Simulation summary

[r2SCAN meta-GGA] La2MgNiO6 (space group R-3): energy above the convex hull = 0.0 meV atom⁻¹, crystal binding energy relative to isolated atoms = 5.95 eV atom⁻¹, volumetric mass density = 6.66 g/cm³
[r2SCAN+U+rVV10] MnV2Br6 (space group C2/m): energy above the convex hull = 0.0 meV atom⁻¹, volumetric mass density = 4.51 g/cm³